Within DFT-r2SCAN, a threefold-coordinated Si atom with one dangling bond and three C neighbours, near the interface between SiO2 and 4H-SiC(11-20) (0.8 Å into the 4H-SiC from interface 1, total charge 0, reaction: Si-H + H′2 → Si-H′ + HH′) (remark: one path at one site in one model; an end point may not be fully relaxed; the path dips below its end; the products have a lower arrangement; the same calculation in HSE06 missed its lab check) is found to have an E_final − [E(isolated neutral passivated site) + E(H2, gas)] of 0.16 eV.